Crystal & Case & Method & Remark & Result \\
\hline
bare Si0.5Ge0.5(100), with buckled dimers (p(2×2)) & one impact of a neutral 35 eV Ar atom, incident along the normal, aimed at a point 0.1 Å from the middle of the widest gap between the top atoms, on a line that passes 0.51 Å from Ge 2.9 Å below the top and 1.52 Å from Ge 4.3 Å below the top, slab at 0 K, depths below the host's highest atom, negative above it & r2SCAN molecular dynamics & one trajectory, not a mean & projectile KE after 33.8 fs 7.96 eV; projectile KE after 35.4 fs 6.44 eV; projectile KE after 64.6 fs 6.61 eV; projectile KE after 102.1 fs 7.39 eV; projectile KE after 123.3 fs 7.98 eV; projectile KE after 154.6 fs 8.07 eV \\
(2×1)-reconstructed silicon (100) surface with one hydrogen atom bonded to each dimer atom & one impact of a neutral 50 eV Ar atom, incident along the surface normal, impact point 0.1 Å from the centre of the widest gap among the topmost atoms, path 1.91 Å from Si at 1.2 Å below the top and 0.15 Å from Si at 2.5 Å below the top, substrate at 0 K, depths relative to the highest host atom, positive downward & r2SCAN molecular dynamics & one trajectory, not a mean & projectile KE after 26.9 fs 26.35 eV; projectile KE after 29.2 fs 12.32 eV; projectile KE after 120.6 fs 0.22 eV; projectile KE after 246 fs 0.06 eV; projectile KE after 413.2 fs 0.06 eV; projectile KE after 538.6 fs 0.02 eV \\
single layer of WSe$_2$ & one impact of a neutral 5 eV H atom, θ = 0°, impact parameters 0.51 Å to the topmost Se and 1.48 Å to W 1.7 Å below the top, T = 0 K, depth z positive into the slab from the highest host atom, z < 0 above it & r2SCAN molecular dynamics & one trajectory, not a mean & projectile KE after 11.4 fs 4.91 eV; projectile KE after 13.5 fs 4.99 eV; projectile KE after 17.6 fs 4.84 eV; projectile KE after 21.7 fs 4.93 eV; projectile KE after 25.8 fs 4.89 eV; projectile KE after 29.9 fs 4.86 eV \\
pristine Mo(110) & one impact of a neutral 25 eV Xe atom, 0° off-normal, 0 K slab, initial line of flight 0.87 Å from Mo in the top layer and 0.84 Å from Mo at z = 2.1 Å, depth z positive into the slab from the outermost host atom & r2SCAN molecular dynamics & one trajectory, not a mean & projectile KE after 1.3 fs 25.05 eV; projectile KE after 11.6 fs 25.07 eV; projectile KE after 22.3 fs 25.03 eV; projectile KE after 33 fs 24.57 eV; projectile KE after 44 fs 20.67 eV; projectile KE after 54.6 fs 9.44 eV \\
clean amorphous Al$_2$O$_3$ surface & one impact of a neutral 50 eV Ar atom, normally incident, aimed 0.83 Å from O at depth 1.5 Å and 1.21 Å from Al at depth 1.9 Å, substrate temperature 0 K, depths relative to the highest substrate atom, negative above it & r2SCAN molecular dynamics & one trajectory, not a mean; a learned potential made the glass & projectile KE after 26.5 fs 12.18 eV; projectile KE after 36.1 fs 7.55 eV; projectile KE after 70.1 fs 1.70 eV; projectile KE after 113.7 fs 2.24 eV; projectile KE after 217.4 fs 0.18 eV; projectile KE after 298.7 fs 0.14 eV \\
TiN(100) surface without adsorbates & one impact of a neutral 35 eV Ar atom, θ = 0°, impact parameters 1.08 Å to the topmost N and 1.12 Å to Ti 0.2 Å below the top, T = 0 K, depth z positive into the slab from the highest host atom, z < 0 above it & r2SCAN molecular dynamics & one trajectory, not a mean & projectile KE after 30.2 fs 6.18 eV; projectile KE after 50.6 fs 0.58 eV; projectile KE after 104.2 fs 2.74 eV; projectile KE after 135.1 fs 4.05 eV; projectile KE after 149.7 fs 4.21 eV; projectile KE after 178.3 fs 4.26 eV \\
amorphous SiO$_2$ with 4.1 Si-CH$_3$ per nm² & one impact of a neutral 15 eV Ar atom, along the surface normal, aiming point 0.1 Å from the uppermost Si atom, trajectory missing H 1.7 Å above the top by 1.28 Å and C 0.8 Å above the top by 1.40 Å, 0 K slab, depth d > 0 below the host's highest atom, d < 0 above it & r2SCAN molecular dynamics & the total energy wasn't well conserved; one trajectory, not a mean; a learned potential made the glass & projectile KE after 46.3 fs 2.28 eV; projectile KE after 68.8 fs 2.17 eV; projectile KE after 86.8 fs 2.71 eV; projectile KE after 104.5 fs 2.72 eV; projectile KE after 139 fs 2.75 eV; projectile KE after 155.5 fs 2.76 eV \\